HISS predicts that fluorine substituting for oxygen in amorphous gallium zinc oxide with Ga:Zn = 2:1 (on a threefold-coordinated O site with Ga (1.81, 1.88 Å) and Zn (1.99 Å) neighbors in the pristine host) (remark: a learned potential made the glass; not checked against measurements; one site in one model; one of its charges may have a lower form; includes a lasting rearrangement of the glass) has a trap depth Ec − Et (+/−) of 0.18 eV.

r2SCAN+rVV10//rev-vdW-DF2 gives the reaction cyclo[CH2CH2CH2CHCHCH]* → chd* + H* on Si-terminated hexagonal MoSi2(10-11) (chd: 1,3-cyclohexadiene) (remark: the same calculation in rev-vdW-DF2 missed its lab check) an activation barrier relative to the adsorbed reactant of 0.91 eV.